First-principles data

According to PBEsol, AlMg2CuS4 (#82) has a bulk modulus B_0 of 72 GPa.
At the HSE06 level, PbRhMnTi (#216) shows a bulk modulus B_0 of 186 GPa.
According to PBEsol, IrSiGe (Pmn21) has a bulk modulus B_0 of 164 GPa.
At the PET-OMAD-S (machine-learned potential) level, Ga3AgSr2 (#25) shows a bulk modulus B_0 of 41 GPa.
At the PET-OMat-S (machine-learned potential) level, ScRbGeBr2Cl4 (#5) shows a bulk modulus B_0 of 14 GPa.
According to SevenNet-0 (machine-learned potential), ZnSiN2 (#122) has a bulk modulus B_0 of 196 GPa.
At the PBEsol level, Ni2Si3 (#194) shows a bulk modulus B_0 of 173 GPa.
According to PET-OMat-S (machine-learned potential), InZn5V2 (#21) has a bulk modulus B_0 of 73 GPa.
According to PBEsol, HfSc2N2 (#71) has a bulk modulus B_0 of 168 GPa.
At the SevenNet-l3i5+D3(BJ) (machine-learned potential) level, ZnCdAl2I8 (P1) shows a bulk modulus B_0 of 10 GPa.
According to PET-MAD-S 1.6 (machine-learned potential), Li5Pd (P-62m) has a bulk modulus B_0 of 29 GPa.
At the PBEsol level, PbInScI6 (#149) shows a bulk modulus B_0 of 15 GPa.